First-principles data

We ran r2SCAN, for its lowest face on CaNiSiN in P4/nmm and found that its surface energy γ is 0.93 J/m^2 and its work function is 2.08 eV. We ran r2SCAN+U, for its lowest face on Y₂Mo₄O₁₅ in P2₁/c and found that its surface energy γ is 0.40 J/m^2 and its ionization potential of the surface is 8.47 eV.